According to rVV10, Sb substituting for Te (site 4 of 7) in W4SeTe7 [Cm] (7.14% Sb) has an a-axis length of 28.99 angstrom, a lattice constant b of 3.567 angstrom, a length of lattice vector c of 6.149 angstrom, an average distance from the dopant site to its 3 nearest neighbors of 2.803 angstrom and a ΔV/V (per-atom volumes) of -0.322 %.

According to PBE0, Zr₂Ba₃O₇ [I4/mmm] has a calculated maximum gap around the Fermi energy of 5.453 eV and a calculated energy separation between the highest filled and lowest empty states of 5.453 eV.

According to PBE+D3(BJ), HfSeS [Cm] has a B_0 of 37 GPa.

At the HSE06@PBE level, a (110) film of CdTe (about 14 Å thick, with Se for the outermost Te) shows an ionization potential of 5.75 eV.

According to MS2, GeSi2 [P3m1] has a calculated maximum gap around the Fermi energy of 0.953 eV and a calculated energy separation between the highest filled and lowest empty states of 0.953 eV.

According to DFT-PBEsol, GaInS₃(010) [Cm] (7.6 Å film) has an ionization potential of 6.26 eV.

According to optB88-vdW, a neutral As vacancy (7-fold site) in Ca3In2As4 [Pnnm] (36-atom cell, from the pure elements) (remark: doubtful: it includes the strain energy of another functional's geometry) has an E_form of 1.76 eV.

At the DFT-PBE level, the (111) surface of MgIn3 [Pm-3m] (8.0 Å film) shows an E_surf of 0.35 J/m^2.